MgZr₃Ti₂ [P4/mmm, tetragonal], neutral magnesium vacancy, cell size N_atoms = 24
functional: PBEsol
DOS within ~0.4 eV of E_F: 1.188 states/eV per atom

Ti5MnPt6 [Immm], (001) surface, 17.6 Å film
functional: r2SCAN
remark: doubtful
workfunction: 4.43 eV

CdHg₄ZnS₆ [Cm, monoclinic]
functional: Stillinger-Weber (force field)
G_H: 26.17 GPa
VRH Young's modulus: 69.50 GPa
Voigt-Reuss-Hill Poisson ratio ν_VRH: 0.328
polycrystalline longitudinal sound velocity: 3.900 km s⁻¹
polycrystalline shear wave velocity: 1.973 km s⁻¹
Debye temperature (elastic): 227.9 K

Zr₂AlC [R3̄m, rhombohedral], neutral zirconium antisite on the aluminum site, cell size N_atoms = 28
functional: PBEsol
DOS within ~0.4 eV of E_F: 0.526 states/eV per atom

Mg₃Ir₂RhIn₃ [P6̄2m, hexagonal], neutral indium vacancy, 27-site supercell, all Δμ = 0 relative to the elemental phases
functional: r2SCAN
remark: doubtful
formation energy: 2.03 eV

ZrPtSi [P6₃mc, hexagonal], (101̄0) facet, 3.6 Å thick film
functional: PBEsol
DOS within ~0.2 eV of E_F: 1.177 states/eV per atom

YPdZnGe2 [I-4m2], Sb substituting for Ge, 1 in 10
functional: rev-vdW-DF2
remark: doubtful: it includes the strain energy of another functional's geometry
ΔE_sub: 0.76 eV

Ti₄Pd₄Au₃ [I4/mmm, tetragonal], (001) facet, 15.7 Å thick film
functional: r²SCAN+SOC
workfunction: 4.86 eV

InPbClI2 [Cmcm], sheet, 1 layer
functional: r²SCAN+rVV10
average nearest-neighbor distance: 3.051 Å
geometric thickness (center to center of the outermost atoms): 6.118 Å
unit-cell edge length a: 4.473 Å
b-axis length: 10.90 Å

Hf₅MoN₆ [P6̄m2, hexagonal], neutral hafnium vacancy (site 3 of 3), cell size N_atoms = 48
functional: r2SCAN
DOS within ~0.4 eV of E_F: 0.340 states/eV per atom

TiCuGeSi [P4/nmm, tetragonal], neutral silicon antisite on the copper site, cell size N_atoms = 32
functional: r2SCAN
mean outward NN displacement Δr around the defect: 0.021 Å
largest displacement of a host atom: 0.131 Å

PbMn₂O₆ [P3̄1m, trigonal], aluminum-for-manganese substitution, substituted fraction x = 1/6
functional: r2SCAN
remark: not the ground state
ΔE_sub: -1.43 eV

BaSrMgAs₂ [Cmc2₁, orthorhombic], (010) facet, 17.3 Å thick film
functional: PBEsol
calculated band gap: 0.87 eV

Zn3In, (001) film, about 8 Å thick, with Al for the outermost In
functional: HSE06
DOS within ~0.2 eV of E_F: 0.247 states/eV per atom

CaPt₂GaSi [P4/nmm, tetragonal], (100) facet, 6.2 Å thick film
functional: HSE06
calculated band gap: 0.00 eV

IrPt₂CuAl₈ [C222, orthorhombic], neutral aluminum antisite on the platinum site (next to 8 Al and 2 Ir), 36-site supercell, all Δμ = 0 relative to the elemental phases
functional: r2SCAN
formation energy: 1.49 eV

Ta₅Nb₂Ni₆ [R3̄m, rhombohedral], (101̄1) facet, 12.5 Å thick film
functional: HISS
calculated band gap: 0.00 eV

MgIrP [P2₁/c, monoclinic], (010) facet, 7.7 Å thick film
functional: r2SCAN
workfunction: 4.31 eV

InBi [P4/nmm, tetragonal], magnesium-for-indium substitution, substituted fraction x = 1/16
functional: PET-OMat-S (machine-learned potential)
ΔE_sub: -0.17 eV

DyAg₂In [Fm3̄m, cubic]
functional: TASK
net magnetic moment μ: 1.23 μ_B/atom

Ti₂Fe₃Pt₄ [C2/m, monoclinic]
functional: r2SCAN
polycrystalline longitudinal sound velocity: 4.807 km s⁻¹
polycrystalline shear wave velocity: 2.442 km s⁻¹
Debye temperature (elastic): 335.6 K

Nb2MoRu4Ag [P4/mmm], neutral Mo-on-Nb antisite (8-fold site), 32-atom cell
functional: r2SCAN
DOS within ~0.4 eV of E_F: 0.691 states/eV per atom

InSc2AlO6 [Cm]
functional: MACE-MPA-0 (machine-learned potential)
E_f: -2.95 eV/atom

SrFeO6I [P312], (11-20) surface, 10.4 Å film
functional: HISS
remark: not the ground state; doubtful: it includes the strain energy of another functional's geometry
surface energy per unit area: 1.68 J m⁻²